Simulation summary

With r²SCAN-D4//ωB97X-D3(BJ), we obtain for the gas-phase dissociation n-C6H14 → CH3CH2CH2CH2CH2 + CH3 (parent molecule: hexane) (remark: not checked against measurements) a bond dissociation energy at 0 K of 3.40 eV.

With B2GP-PLYP-D3(BJ)//ωB97X-D3(BJ), we obtain for the TaCl3 + Cl channel of gas-phase TaCl4 dissociation (remark: not checked against measurements; a ground state's spin is unsure) a bond dissociation energy at 0 K of 4.39 eV.

With r²SCAN-D4//ωB97X-D3(BJ), we obtain for the GaH(PH3) + H channel of gas-phase GaH2(PH3) dissociation (remark: not checked against measurements) a bond dissociation energy at 0 K of 2.12 eV.

With CCSD(T)//ωB97X-D3(BJ), we obtain for the gas-phase dissociation AlH(NH2)2 → Al(NH2)2 + H (remark: not checked against measurements) a bond dissociation energy at 0 K of 3.73 eV.

Calculations on the gas-phase dissociation ZrCl2(OtBu) → ZrCl2 + OtBu with B2GP-PLYP-D3(BJ)//ωB97X-D3(BJ) (remark: not checked against measurements) yield a bond dissociation energy at 0 K of 5.56 eV.

Calculations on the gas-phase dissociation PH(NMe2) → P(NMe2) + H with ωB97M-V//ωB97X-D3(BJ) (remark: not checked against measurements) yield a bond dissociation energy at 0 K of 3.10 eV.

With B2GP-PLYP-D3(BJ)//ωB97X-D3(BJ), we obtain for the gas-phase dissociation Si(iPr)3 → Si(iPr)2 + iPr (remark: not checked against measurements) a bond dissociation energy at 0 K of 2.38 eV.

With r²SCAN-D4//ωB97X-D3(BJ), we obtain for bond scission in a free ZrCl3(NH2) molecule to form ZrCl3 and NH2 (remark: not checked against measurements) a bond dissociation energy at 0 K of 4.12 eV.

Calculations on the gas-phase dissociation InH2(NEtMe) → InH2 + NEtMe with B2GP-PLYP-D3(BJ)//ωB97X-D3(BJ) (remark: not checked against measurements) yield a bond dissociation energy at 0 K of 2.75 eV.

With r²SCAN-D4//ωB97X-D3(BJ), we obtain for the gas-phase dissociation FeI2(CO)4 → FeI(CO)4 + I (remark: not checked against measurements) a bond dissociation energy at 0 K of 1.48 eV.

With CCSD(T)//ωB97X-D3(BJ), we obtain for the HfF2 + F channel of gas-phase HfF3 dissociation (remark: not checked against measurements; the spin-orbit correction may lower a closed shell slightly too much) a bond dissociation energy at 0 K of 6.55 eV.

With ωB97M-V//ωB97X-D3(BJ), we obtain for the CBrI2 + Cl channel of gas-phase CClBrI2 dissociation (remark: not checked against measurements) a bond dissociation energy at 0 K of 2.88 eV.

With ωB97M-V//ωB97X-D3(BJ), we obtain for the gas-phase dissociation SeH(OtBu) → SeH + OtBu (remark: not checked against measurements) a bond dissociation energy at 0 K of 2.16 eV.

With r²SCAN-D4//ωB97X-D3(BJ), we obtain for the gas-phase dissociation La(iPrCp) → La + iPrCp (remark: not checked against measurements; a ground state's spin is unsure; an atom's spin-orbit lowering may be too small) a bond dissociation energy at 0 K of 3.90 eV.

With B2GP-PLYP-D3(BJ)//ωB97X-D3(BJ), we obtain for the gas-phase dissociation GaMe2(CH2SiMe3) → GaMe2 + CH2SiMe3 (remark: not checked against measurements) a bond dissociation energy at 0 K of 3.31 eV.

Calculations on the PbCl2 + Cl channel of gas-phase PbCl3 dissociation with r²SCAN-D4//ωB97X-D3(BJ) (remark: not checked against measurements) yield a bond dissociation energy at 0 K of 1.28 eV.

Calculations on the gas-phase dissociation Si(O)Me → SiO + CH3 with B2GP-PLYP-D3(BJ)//ωB97X-D3(BJ) (remark: not checked against measurements) yield a bond dissociation energy at 0 K of 0.91 eV.

With B2GP-PLYP-D3(BJ)//ωB97X-D3(BJ), we obtain for the gas-phase dissociation Mo(NtBu)2(OH)2 → Mo(NtBu)(OH)2 + NtBu (remark: not checked against measurements; a ground state's spin is unsure) a bond dissociation energy at 0 K of 5.06 eV.

With B2GP-PLYP-D3(BJ)//ωB97X-D3(BJ), we obtain for the gas-phase dissociation (SiMe2O)3 → C5H15O3Si3 (SMILES C[Si]1O[Si](C)(C)O[Si](C)(C)O1) + CH3 (parent molecule: hexamethylcyclotrisiloxane) (remark: not checked against measurements) a bond dissociation energy at 0 K of 4.01 eV.

Calculations on the gas-phase dissociation Si(OH)(OMe)3 → Si(OMe)3 + OH with ωB97M-V//ωB97X-D3(BJ) (remark: not checked against measurements) yield a bond dissociation energy at 0 K of 5.94 eV.

Calculations on the Au(NH3) + Cl channel of gas-phase AuCl(NH3) dissociation with PBE0-D3(BJ)//ωB97X-D3(BJ) (remark: not checked against measurements) yield a bond dissociation energy at 0 K of 4.36 eV.

Calculations on the gas-phase dissociation SiMe3(OAc) → SiMe3 + OAc with PBE0-D3(BJ)//ωB97X-D3(BJ) (remark: not checked against measurements) yield a bond dissociation energy at 0 K of 4.96 eV.

Calculations on the NbOBr2 + Br channel of gas-phase NbOBr3 dissociation with ωB97M-V//ωB97X-D3(BJ) (remark: not checked against measurements) yield a bond dissociation energy at 0 K of 3.62 eV.

Calculations on the gas-phase dissociation Ga(CH2Ph)Cl2 → GaCl2 + CH2Ph with PBE0-D3(BJ)//ωB97X-D3(BJ) (remark: not checked against measurements) yield a bond dissociation energy at 0 K of 2.55 eV.

Calculations on the Ga(OH) + O channel of gas-phase GaO(OH) dissociation with CCSD(T)//ωB97X-D3(BJ) (remark: not checked against measurements) yield a bond dissociation energy at 0 K of 3.28 eV.

Calculations on the SbF3 + O channel of gas-phase SbOF3 dissociation with PBE0-D3(BJ)//ωB97X-D3(BJ) (remark: not checked against measurements) yield a bond dissociation energy at 0 K of 1.79 eV.

With PBE0-D3(BJ)//ωB97X-D3(BJ), we obtain for the MoF5 + Cl channel of gas-phase MoF5Cl dissociation (remark: not checked against measurements) a bond dissociation energy at 0 K of 2.03 eV.

Calculations on bond scission in a free NiCl(NH2) molecule to form NiCl and NH2 with PBE0-D3(BJ)//ωB97X-D3(BJ) (remark: not checked against measurements) yield a bond dissociation energy at 0 K of 3.18 eV.

Calculations on the CF3 + F channel of gas-phase CF4 dissociation with ωB97M-V//ωB97X-D3(BJ) (remark: not checked against measurements) yield a bond dissociation energy at 0 K of 5.60 eV.

With CCSD(T)//ωB97X-D3(BJ), we obtain for the gas-phase dissociation N2H2 → NH + NH (parent molecule: diazene) (remark: not checked against measurements) a bond dissociation energy at 0 K of 5.17 eV.

With ωB97M-V//ωB97X-D3(BJ), we obtain for the gas-phase dissociation Zn(OH)(acac) → Zn(OH) + acac (acac: acetylacetonato) (remark: not checked against measurements) a bond dissociation energy at 0 K of 4.09 eV.

With CCSD(T)//ωB97X-D3(BJ), we obtain for the gas-phase dissociation SnMe(NH2)3 → SnMe(NH2)2 + NH2 (remark: not checked against measurements) a bond dissociation energy at 0 K of 3.24 eV.